Computed values

CdBi2Se4, sheet by revPBE+D3 -> IP 5.79 eV
GaCuBr4, ultrathin sheet by optB88-vdW -> IP 5.54 eV
MoWSe3Te, ultrathin sheet by HSE06@PBE (remark: doubtful) -> IP 5.41 eV
WSeS, ultrathin sheet, uniaxial Δa/a0 = +1.5%, with a the shortest lattice vector by HSE06@PBE (remark: doubtful) -> IP 5.43 eV
Ge2SeTe, sheet by r2SCAN+rVV10 -> IP 4.34 eV
ZrHf2S6, ultrathin sheet, +2% in-plane biaxial strain by HSE06@PBE -> IP 7.02 eV
PtHfSe4, ultrathin sheet by GGA-PBEsol -> IP 5.07 eV
HSnPO3, ultrathin sheet, uniaxially strained in-plane by +1.5%, normal to a shortest lattice vector by GGA-PBEsol -> IP 6.07 eV
Zr2HfSe6, ultrathin sheet by PBE+SOC -> IP 5.30 eV
CoBrCl, ultrathin sheet, +1.5% in-plane biaxial strain by HSEsol -> IP 7.25 eV
In3GaTe4, sheet by GGA-PBE -> IP 5.40 eV
GeTe, sheet, +1.5% biaxial strain in its plane by RPBE -> IP 4.46 eV
GeSe, ultrathin sheet by WC -> IP 4.33 eV
InSb3S6, ultrathin sheet by WC (remark: doubtful) -> IP 5.60 eV
ReTaS4, ultrathin sheet by PW91 -> IP 5.62 eV
Pt4S5Te2Se, ultrathin sheet, lattice parameters set to Sn4S5Te2Se values by GGA-PBEsol (remark: doubtful) -> IP 5.30 eV
SnGeSe4, ultrathin sheet, -2.4% in-plane biaxial strain by HSEsol (remark: doubtful: the step to a band edge, which was taken from another method's bands, may not hold here) -> IP 6.01 eV
GaInS2, ultrathin sheet by HSE06@PBE (remark: doubtful) -> IP 6.72 eV
SnGe5S3Se3, ultrathin sheet by HSEsol (remark: doubtful) -> IP 4.82 eV
WCu2S4, ultrathin sheet, +4% in-plane biaxial strain by HSE -> IP 6.49 eV
SnGeO2, sheet, +2.4% uniaxial strain along a shortest lattice vector, other dimensions held by GGA-PBE -> IP 5.40 eV
PdTe2, ultrathin sheet, -1% in-plane biaxial strain by HSE06@PBE -> IP 5.58 eV
Y2Se3, ultrathin sheet, lattice parameters set to Bi2Se3 values by GGA-PBE -> IP 6.62 eV
PbTe, sheet by GGA-PBE -> IP 4.57 eV